Compound & System & Functional & Remark & Result \\
\hline
amorphous SiO2 with 4.1 OH per nm² & Cl atom (in Cl3Ta; bonded to Ta; accepting an H bond from O; Cl-Ta 2.37 Å) of the adsorbed product of the step O-H* + O-TaCl4* → (O)2TaCl3* + HCl (earlier: TaCl5 binds at O-H and loses Cl as HCl), coverage 0.69 per nm² & r²SCAN ΔSCF on r²SCAN+rVV10 geometries & its lab check passed, but had no case like this; one small patch, and a learned potential made the glass; the surface is metastable, as it has a lower form; the product may have lower forms & core-level Cl 2p3/2 binding energy (from the vacuum level of the adsorbate-free surface, calibrated to one measured line) 204.86 eV \\
OH/H-terminated Si(100)-(2×1) (one of each per dimer, all OH on the same side of the dimer row) & Cl atom (bonded to Si of the surface) of reacted ClF3 (split into Cl (on Si) and 3 × F (on Si)), adsorption density 0.85 nm⁻² & PBEsol ΔSCF on r²SCAN+rVV10 geometries & other products may be lower & core-level Cl 2p3/2 binding energy (from the vacuum level of the adsorbate-free surface, calibrated to one measured line) 204.17 eV \\
bare Co(0001) & Cl atom (in Cl2MoO; bonded to Mo) of the adsorbed product of the step MoO2Cl2 → MoOCl2* + O*, coverage 1.19 per nm² & RPBE ΔSCF on r²SCAN+rVV10 geometries & its lab check passed, but had no case like this; the product may have lower forms & core-level Cl 2p3/2 binding energy (from the Fermi level, calibrated to one measured line) 198.25 eV \\
TiN(111), with a full layer of O in the places of the next N, and H on one O in three & Cl atom (bonded to Mo, and to Ti of the surface; accepting an H bond from O; one of 2 alike) of intact adsorbed MoCl5, coverage 1.08 per nm² & RPBE ΔSCF on r²SCAN+rVV10 geometries & its lab check passed, but had no case like this; an idealized termination; may be in another magnetic state; a bond of the surface opens & core-level Cl 2p3/2 binding energy (from the Fermi level, calibrated to one measured line) 197.77 eV \\
bare α-Al2O3(0001) & Cl atom (in Cl5Si2; bonded to Si, and to Al of the surface; Cl-Si 2.39 Å, Cl-surface Al 2.39 Å) of reacted Si2Cl6 (split into Cl5Si2 (on Al and O) and Cl (on Al)), coverage 0.73 per nm² & PBEsol ΔSCF on r²SCAN+rVV10 geometries & its lab check passed, but had no case like this; other products may be lower & core-level Cl 2p3/2 binding energy (from the vacuum level of the adsorbate-free surface, calibrated to one measured line) 203.83 eV \\
NiSi(010) (clean surface, Pnma indexing, b = shortest axis) & Cl atom (bonded to Si of the surface) of reacted TiCl4 (split into Cl3Ti (on Ni and Si) and Cl (on Si)), adsorption density 0.89 nm⁻² & PBEsol ΔSCF on r²SCAN+rVV10 geometries & its lab check passed, but had no case like this; the thin slab distorts; the surface is metastable, as it has a lower form; other products may be lower & core-level Cl 2p3/2 binding energy (from the Fermi level, calibrated to one measured line) 198.44 eV \\
Ru(0001) surface with a 1/4 ML p(2×2) oxygen adlayer in hcp hollow sites & Cl atom (bonded to Si) of intact adsorbed SiMe2Cl2, adsorption density 0.99 nm⁻² & PBEsol ΔSCF on r²SCAN+rVV10 geometries & its lab check passed, but had no case like this; at best metastable, as a reacted form is lower; the hole is probably overscreened in this small cell; a charge-transfer final state, so the main line may lie higher & core-level Cl 2p3/2 binding energy (from the Fermi level, calibrated to one measured line) 200.05 eV \\
bare, unpassivated amorphous InGaZnO4 & Cl atom (bonded to Ta; Cl-Ta 2.26 Å; one of 2 alike) of intact adsorbed TaCl5, adsorption density 0.86 nm⁻² & PBEsol ΔSCF on r²SCAN+rVV10 geometries & its lab check passed, but had no case like this; one small patch, and a learned potential made the glass; partly dissociated, with a bond stretched by over 18%; a bond of the surface opens & core-level Cl 2p3/2 binding energy (from the vacuum level of the adsorbate-free surface, calibrated to one measured line) 205.25 eV \\
hydroxylated wurtzite ZnO(0001), with 5.6 bridging OH per nm² & Cl atom (in BCl; bonded to B) of reacted BCl3 (split into BCl (on O) and 2 × Cl (on Zn)), coverage 0.92 per nm² & PBEsol ΔSCF on r²SCAN+rVV10 geometries & its lab check passed, but had no case like this; the slab has an unscreened polarization field; the slab's own field lowers the top's lines by roughly 0.2 eV against the substrate's; other products may be lower & core-level Cl 2p3/2 binding energy (from the vacuum level of the adsorbate-free surface, calibrated to one measured line) 203.07 eV \\
Ir(111) surface with a 1/4 ML (2×2) oxygen overlayer in fcc hollow sites & Cl atom (bonded to Ta; Cl-Ta 2.28 Å; one of 2 alike) of intact adsorbed TaCl5, adsorption density 0.98 nm⁻² & r²SCAN ΔSCF on r²SCAN+rVV10 geometries & its lab check passed, but had no case like this; at best metastable, as a reacted form is lower; a bond of the surface opens & core-level Cl 2p3/2 binding energy (from the Fermi level, calibrated to one measured line) 198.18 eV \\
clean (-111) face of ZrO2 in the monoclinic phase & Cl atom (bonded to Mo, and to Zr of the surface; one of 2 alike) of intact adsorbed MoO2Cl2, adsorption density 0.75 nm⁻² & HSE06 ΔSCF on r²SCAN+rVV10 geometries & its lab check passed, but had no case like this; at best metastable, as a reacted form is lower & core-level Cl 2p3/2 binding energy (from the vacuum level of the adsorbate-free surface, calibrated to one measured line) 203.68 eV \\
clean NiAl(110) surface & Cl atom (in Cl3Ge; bonded to Ge) of reacted GeCl4 (split into Cl3Ge (on Al and Ni) and Cl (on Al and Ni)), adsorption density 1.08 nm⁻² & RPBE ΔSCF on r²SCAN+rVV10 geometries & its lab check passed, but had no case like this; other products may be lower & core-level Cl 2p3/2 binding energy (from the Fermi level, calibrated to one measured line) 198.67 eV \\
CoSi2(111) (bare, Si-Co-Si termination) & Cl atom (bonded to Ta, and to Si of the surface; one of 2 alike) of intact adsorbed TaCl5, adsorption density 0.91 nm⁻² & PBEsol ΔSCF on r²SCAN+rVV10 geometries & its lab check passed, but had no case like this; at best metastable, as a reacted form is lower & core-level Cl 2p3/2 binding energy (from the Fermi level, calibrated to one measured line) 198.99 eV \\
(0001) surface of β-Si3N4 with NH2 and NH coverages of 6.0 and 6.0 nm⁻² & Cl atom (in AlCl2; bonded to Al; accepting an H bond from N; one of 2 alike) of the adsorbed product of the step N-H* + AlCl3 → N-AlCl2* + HCl, adsorption density 0.67 nm⁻² & HSE06 ΔSCF on r²SCAN+rVV10 geometries & its lab check passed, but had no case like this; the product may have lower forms & core-level Cl 2p3/2 binding energy (from the vacuum level of the adsorbate-free surface, calibrated to one measured line) 202.65 eV \\
pristine Cu(111) & Cl atom (bonded to 3 Cu of the surface) of reacted POCl3 (split into Cl2OP (on Cu) and Cl (on Cu)), adsorption density 1.14 nm⁻² & r²SCAN ΔSCF on r²SCAN+rVV10 geometries & its lab check passed, but had no case like this; other products may be lower & core-level Cl 2p3/2 binding energy (from the Fermi level, calibrated to one measured line) 198.30 eV \\
clean anatase-TiO2(101) slab & Cl atom (in Cl3Hf; bonded to Hf, and to Ti of the surface; one of 2 alike) of the adsorbed product of the step HfCl4 → HfCl3* + Cl*, adsorption density 0.86 nm⁻² & HSE06 ΔSCF on r²SCAN+rVV10 geometries & its lab check passed, but had no case like this; the product may have lower forms & core-level Cl 2p3/2 binding energy (from the vacuum level of the adsorbate-free surface, calibrated to one measured line) 203.81 eV \\
(10-10) surface of AlN with one OH group bound to each outermost aluminum atom and one hydrogen atom to each outermost nitrogen atom & Cl atom (no bond to the surface; accepting an H bond from N, accepting 2 H bonds from O) of reacted SiCl4 (split into Cl3Si (on O) and Cl (with no bond to the surface)), adsorption density 1.08 nm⁻² & HSE06 ΔSCF on r²SCAN+rVV10 geometries & its lab check passed, but had no case like this; the surface is metastable, as it has a lower form; other products may be lower & core-level Cl 2p3/2 binding energy (from the vacuum level of the adsorbate-free surface, calibrated to one measured line) 202.21 eV \\
clean (-111) face of HfO2 in the monoclinic phase & Cl atom (bonded to 3 Hf of the surface) of the adsorbed product of the step HfCl3* → HfCl2* + Cl* (earlier: HfCl4 dissociates at its bond to Cl), adsorption density 0.76 nm⁻² & PBEsol ΔSCF on r²SCAN+rVV10 geometries & its lab check passed, but had no case like this; the product may have lower forms & core-level Cl 2p3/2 binding energy (from the vacuum level of the adsorbate-free surface, calibrated to one measured line) 203.85 eV \\
bare Al(111) & Cl atom (bonded to Zr, and to Al of the surface; one of 2 alike) of intact adsorbed ZrCl4, coverage 0.91 per nm² & RPBE ΔSCF on r²SCAN+rVV10 geometries & its lab check passed, but had no case like this & core-level Cl 2p3/2 binding energy (from the Fermi level, calibrated to one measured line) 198.89 eV \\
clean GaAs(110) surface & Cl atom (in Cl3Hf; bonded to Hf; one of 3 alike) of the adsorbed product of the step HfCl4 → HfCl3* + Cl*, adsorption density 0.74 nm⁻² & r²SCAN ΔSCF on r²SCAN+rVV10 geometries & its lab check passed, but had no case like this; the product may have lower forms & core-level Cl 2p3/2 binding energy (from the vacuum level of the adsorbate-free surface, calibrated to one measured line) 204.78 eV \\
bare W(110) & Cl atom (bonded to Mo, and to 2 W of the surface) of intact adsorbed MoO2Cl2, coverage 0.88 per nm² & r²SCAN ΔSCF on r²SCAN+rVV10 geometries & its lab check passed, but had no case like this; partly dissociated, with a bond stretched by over 18%; at best metastable, as a reacted form is lower & core-level Cl 2p3/2 binding energy (from the Fermi level, calibrated to one measured line) 199.05 eV \\